Calculations on Ta at the bcc W Σ5 (210)[001] symmetric tilt GB (A = 0.90 nm² per solute) with PBEsol (remark: only its sign in r2SCAN was checked against measurements) yield a Rice-Wang change in the work of separation per solute atom (negative if embrittling) (solute at its most stable site on either fracture surface) of -0.03 eV.

Calculations on Si segregated to the coincidence interface between Ir(111) and Ti(0001) (one solute atom per 1.02 nm², with Ti strained 2.7% and 2.7% to fit a 16:13 surface-cell match at 13.9° rotation) with PBEsol (remark: the same calculation in r2SCAN missed its lab check; an idealized interface, with no sites tried inside the Ti; the interface's composition is only metastable; a lower structure may exist; the conductor would break within itself first) yield a Rice-Wang change in the work of separation per solute atom (negative if embrittling) (solute on the Ir fracture surface) of -0.64 eV.

Calculations on interfacial F at coincident Ru(0001)/TiN(001) (A = 1.01 nm² per solute, coincidence lattice of 16:11 surface meshes, azimuthal rotation 4.3°, TiN strained by 3.1% and -0.2%) with r2SCAN (remark: this method missed its lab check; an idealized interface, with no sites tried inside the TiN) yield a Rice-Wang change in the work of separation per solute atom (negative if embrittling) (solute on the Ru fracture surface) of -1.42 eV and a change in the work of separation per area (solute on the Ru fracture surface) of -0.22 J/m².

Calculations on P at the fcc Cu Σ27(115)[1-10] symmetric tilt grain boundary (A = 1.00 nm² per solute) with RPBE (remark: only its sign in r2SCAN was checked against measurements) yield a Rice-Wang change in the work of separation per solute atom (negative if embrittling) (solute left where the cleavage finds it) of -0.51 eV.

Calculations on interstitial B at the coincidence interface of tetragonal MoSi2(110) with O-terminated α-quartz SiO2(0001) (A = 1.59 nm² per solute, coincidence lattice of 9:7 surface meshes, azimuthal rotation 19°, SiO2 strained by 4.4% and 4%) with RPBE (remark: the same calculation in r2SCAN missed its lab check; an idealized interface, with no sites tried inside the SiO2; the partner has distorted; the conductor would break within itself first; the fracture surfaces are metastable; the bare oxygen-rich face may have a lower form) yield a Rice-Wang change in the work of separation per solute atom (negative if embrittling) (solute on the MoSi2 fracture surface) of -0.28 eV.

With r2SCAN, we obtain for substitutional Ag on W sites at the (112)[1-10] symmetric tilt grain boundary of C11b-WSi2 (A = 0.82 nm² per solute) (remark: not checked against measurements) a Rice-Wang change in the work of separation per solute atom (negative if embrittling) (solute at its most stable site on either fracture surface) of -2.21 eV, a change in the work of separation per area (solute at its most stable site on either fracture surface) of -0.43 J/m² and a free-surface segregation energy from a substitutional site in bulk WSi2 (negative if bound) (solute at its most stable site on either fracture surface) of -3.20 eV.

Calculations on Co-segregated Mo(110)/3C-SiC(111) coincidence interface, Si-terminated (A = 0.84 nm² per solute, coincidence lattice of 6:5 surface meshes, azimuthal rotation 19.5°, SiC strained by 2.3% and 0.2%) with r2SCAN (remark: this method missed its lab check; an idealized interface, with no sites tried inside the SiC; includes a transfer of charge that parted faces wouldn't have) yield a Rice-Wang change in the work of separation per solute atom (negative if embrittling) (solute on the SiC fracture surface) of 0.17 eV and a change in the work of separation per area (solute on the SiC fracture surface) of 0.03 J/m².

Calculations on Ar at the Σ7 (321)[-111] symmetric tilt grain boundary in bcc Mo (one solute atom per 0.93 nm²) with RPBE (remark: only its sign in r2SCAN was checked against measurements) yield a Rice-Wang change in the work of separation per solute atom (negative if embrittling) (solute left where the cleavage finds it) of -4.92 eV.

With rev-vdW-DF2, we obtain for Mn at the coincidence interface of Rh(111) with two sheets of graphene (one solute atom per 0.81 nm², matched at 13:16 surface cells, rotated by 13.9°, graphene strained by -1.6% and -1.6%) (remark: the same calculation in r2SCAN missed its lab check; an idealized interface, with no sites tried inside the graphene) a Rice-Wang change in the work of separation per solute atom (negative if embrittling) (solute on the graphene fracture surface) of 4.42 eV.

With RPBE, we obtain for V in hcp Ru at the symmetric tilt grain boundary with boundary plane (10-12) and rotation axis [1-210] (A = 0.69 nm² per solute) (remark: only its sign in r2SCAN was checked against measurements) a Rice-Wang change in the work of separation per solute atom (negative if embrittling) (solute at its most stable site on either fracture surface) of -0.09 eV.

Calculations on substitutional Ru_Ti at the coincidence-site interface of C54-structure TiSi2(001) with bcc-Ta(110) (solute coverage of one atom per 1.18 nm², 6 surface cells matched to 15, twisted by 10.7°, Ta under 1.6% and 0.2% strain, shortest axis taken as a and longest as c) with RPBE (remark: the same calculation in r2SCAN missed its lab check; an idealized interface, with no sites tried inside the Ta; the conductor would break within itself first) yield a Rice-Wang change in the work of separation per solute atom (negative if embrittling) (solute on the Ta fracture surface) of 1.46 eV.

With PBEsol, we obtain for Ti at the Σ5 (001) twist grain boundary in fcc Al (A = 0.80 nm² per solute) (remark: only its sign in r2SCAN was checked against measurements; may depend on the cell's size) a Rice-Wang change in the work of separation per solute atom (negative if embrittling) (solute at its most stable site on either fracture surface) of 0.25 eV.

With r2SCAN, we obtain for zinc at the coincidence boundary joining the (110) planes of molybdenum and body-centred cubic tantalum (one solute atom per 0.63 nm², with Ta strained 1.1% and 1.1% to fit a 9:8 surface-cell match at 19.5° rotation) (remark: this method missed its lab check; an idealized interface, with no sites tried inside the Ta; an atom of the conductor has entered the other material) a Rice-Wang change in the work of separation per solute atom (negative if embrittling) (solute on the Ta fracture surface) of -1.50 eV and a change in the work of separation per area (solute on the Ta fracture surface) of -0.38 J/m².

With RPBE, we obtain for N at the coincidence interface of Ir(111) with N-terminated WC-type TaN(0001) (A = 1.02 nm² per solute, coincidence lattice of 16:13 surface meshes, azimuthal rotation 13.9°, TaN strained by 2.7% and 2.7%) (remark: the same calculation in r2SCAN missed its lab check; an idealized interface, with no sites tried inside the TaN; the fracture surfaces are metastable) a Rice-Wang change in the work of separation per solute atom (negative if embrittling) (solute on the TaN fracture surface) of -0.48 eV.

Calculations on Ir segregated to the coincidence interface between Cu(111) and Ru(0001) (one solute atom per 0.72 nm², with Ru strained -2.7% and -2.7% to fit a 13:12 surface-cell match at 16.1° rotation) with PBEsol (remark: the same calculation in r2SCAN missed its lab check; an idealized interface, with no sites tried inside the Ru; the conductor would break within itself first) yield a Rice-Wang change in the work of separation per solute atom (negative if embrittling) (solute on the Cu fracture surface) of 0.40 eV.

With PBEsol, we obtain for Co-for-Ni substitution at the CSL interface of NiAl(110) and 3C-SiC(111) (Si-terminated) (A = 1.16 nm² per solute, coincidence lattice of 10:14 surface meshes, azimuthal rotation 10.9°, SiC strained by 1.4% and -0.6%) (remark: the same calculation in r2SCAN missed its lab check; an idealized interface, with no sites tried inside the SiC; includes a transfer of charge that parted faces wouldn't have) a Rice-Wang change in the work of separation per solute atom (negative if embrittling) (solute on the SiC fracture surface) of 1.44 eV.